Computed values

[rev-vdW-DF2] antiparallel bilayer of WSe2 sliding from AbA BaB to AbA CbC stacking, sites labeled bottom to top, uppercase for anions and lowercase for cations (remark: not checked against measurements; sensitive to the choice of valence shells): layer-layer binding energy in the AbA BaB registry = 22.90 meV/Å^2, energy barrier along the sliding pathway from the AbA BaB-stacked structure = 29.89 meV per unit cell, activation energy per unit area for sliding away from the AbA BaB registry = 3.171 meV/Å^2, E_barrier (sliding from AbA CbC) = 3.38 meV per unit cell, maximum interlayer shear stress for sliding out of AbA BaB stacking = 644 MPa
[r²SCAN+rVV10] 5-layer stack of WS2 in AbA CaC AcA BaB AbA stacking, sites labeled bottom to top, uppercase for anions and lowercase for cations (remark: not checked against measurements): interlayer binding energy E_b per interface = 22.52 meV/Å^2, potential step ΔV (upper minus lower vacuum) = 109.7 mV, out-of-plane polarization P_2D (positive upward) = 0.971 pC/m
[r²SCAN+rVV10] 5-layer stack of MoS2 in AbA BcB CbC BaB AbA stacking, sites labeled bottom to top, uppercase for anions and lowercase for cations (remark: not checked against measurements): interlayer binding energy E_b per interface = 22.24 meV/Å^2, potential step ΔV (upper minus lower vacuum) = -112.6 mV, out-of-plane polarization P_2D (positive upward) = -0.997 pC/m
[rev-vdW-DF2] stack of α-In2Se3 (fourfold side down), α-In2Se3 (fourfold side down) and α-In2Se3 (fourfold side up) (bottom to top) in AbBcA BaAcB AcBbA stacking, sites labeled bottom to top, uppercase for anions and lowercase for cations (remark: not checked against measurements; rough, as the gap is nearly or fully closed): interlayer binding energy E_b per interface = 17.50 meV/Å^2, potential step ΔV (upper minus lower vacuum) = -644.5 mV, out-of-plane polarization P_2D (positive upward) = -5.707 pC/m